When a nanosheet of BiSbSeTe2 is calculated with PBE+D3(BJ), the lattice parameter a is 4.221 angstrom, the mean nearest-neighbour distance is 2.975 angstrom and the thickness excluding van der Waals radii is 7.365 angstrom.

We ran PET-OMat-S (machine-learned potential) on Cd2MgZnSeTe3 (Pmm2, no. 25) (2:2 superlattice) and found that its bulk elastic modulus is 38 GPa.

When TaVNb2N4 (Pmm2, no. 25) (1:1 superlattice) is calculated with DFT-LDA, the N(E) within ~0.4 eV of E_F is 0.144 states/eV per atom.

When HfZrS2Te2 (Pm, no. 6) is calculated with DFT-LDA, the N(E) within ~0.4 eV of E_F is 0.234 states/eV per atom.

When Cs4LiAgBi2 (Amm2, no. 38) (2:2 superlattice) is calculated with HSE06@PBE, the calculated energy band gap is 1.12 eV.

When YNbO4 (P21) is calculated with DFT (PBE), the Nb–neighbour distance averaged over the 7 closest atoms is 2.085 angstrom.

We ran DFT (PBEsol) on a nanosheet of GeBiSbS4 (parallel bilayer, S-on-S stacking) (remark: doubtful) and found that its electron work function is 5.92 eV.

We ran r2SCAN meta-GGA on CuAu-ordered In0.5Ga0.5Sb (1:1 superlattice) and found that its bulk elastic modulus is 43 GPa.

We ran PET-OMAD-S (machine-learned potential) on NbTaSi4 (F222) and found that its isotropic shear modulus μ (Hill approximation) is 120.9 GPa, its Hill Young's modulus E_H is 292.8 GPa and its highest Γ-point phonon frequency of the simulation cell is 408.2 cm⁻¹.

When NiAgCu2 (I4/mmm) is calculated with EAM (force field), the bulk elastic modulus is 113 GPa.

When a nanosheet of ScSbSeTe2 is calculated with vdW-DF2 (remark: doubtful), the ionization energy is 5.95 eV.

We ran PBEsol+D3 on cubic CsPbBr3 and found that its formation energy is -1.76 eV per atom.

When a nanosheet of BiSbSTe2 (two monolayers stacked with a 180° twist, tellurium above tellurium) is calculated with PBE+D3(BJ) (remark: doubtful), the ionization energy is 4.91 eV.

We ran rev-vdW-DF2 on a sheet of NbS2 (two layers, turned 180°, S over a hollow) and found that its electron work function is 6.31 eV.

We ran DFT (PBEsol) on a sheet of SiTe2 (two layers, parallel, Te over Si) and found that its N(E) within ~0.2 eV of E_F is 0.476 states/eV per atom.

When RbKNb2O6 (P4mm, no. 99) (1:1 superlattice) is calculated with DFT (PBE), the formation energy is -2.51 eV per atom.

When a nanosheet of Bi2Se3 (two monolayers stacked with a 180° twist, selenium above bismuth) is calculated with HSE06 hybrid DFT, the calculated E_g (direct) is 1.011 eV.

When zinc blende GaP (F-43m, no. 216) is calculated with PBEsol+D3(BJ), the electron band mass is 0.32 m0. Experimentally, it has an electron mass of 0.25 m_e (n-type, cyclotron mass, B along [100], pulsed-field cyclotron resonance).

We ran DFT (PBEsol) on PdNiSeTe (P3m1, no. 156) and found that its atomic volume is 18.3 A^3/atom.

When a sheet of TaS2 (two layers, parallel, S over Ta) is calculated with DFT-LDA, the N(E) within ~0.2 eV of E_F is 0.703 states/eV per atom.

When a nanosheet of BSb is calculated with DFT-LDA, the ionization energy is 4.66 eV.

When Sc2ZrAs2Se2 (Pmmm, no. 47) is calculated with MACE-MPA-0 (machine-learned potential), the θ_D from elastic constants is 350.6 K.

When Y2TaNbO8 (P-4m2, no. 115) (2:2 superlattice) is calculated with MACE-MPA-0 (machine-learned potential), the formation energy is -3.27 eV per atom.

When anatase HfO2 (I41/amd, no. 141) is calculated with DFT-LDA, the ε(0) is 12.4. Experiment gives HfO2 (phase not stated) a static permittivity of 25 (298 K).

We ran r2SCAN+D3(BJ) on Be4IBr6Cl (Pm) (1 + 1 superlattice) and found that its atomic volume is 27.1 A^3/atom.

When Co2Pd2BiSbAs2 (Pmm2) (1 + 1 superlattice) is calculated with r2SCAN meta-GGA, the atomic volume is 17.5 A^3/atom.

We ran DFT-LDA on L12 Ni3Ge (remark: doubtful) and found that its N(E) within ~0.4 eV of E_F is 0.584 states/eV per atom.

When ordered MgS0.5Se0.5 (Pmc21, no. 26) is calculated with PET-MAD-S 1.6 (machine-learned potential), the atomic volume is 24.5 A^3/atom.

We ran DFT (PBEsol) on MoNiCuIr (Pmmm, no. 47) and found that its atomic volume is 12.8 A^3/atom.

When Hg4TeSSe2 (P3m1, no. 156) (2:2 superlattice) is calculated with Stillinger-Weber (force field), the atomic volume is 28.6 A^3/atom.

When Hf2SiGeO8 (I-4, no. 82) is calculated with DFT (PBEsol) (remark: doubtful), the m_h* (harmonic average over directions) is 1.410 m0.

We ran PET-OMAD-S (machine-learned potential) on PdPtGeSi (Pm) (1 + 1 superlattice) and found that its formation energy is -0.61 eV per atom.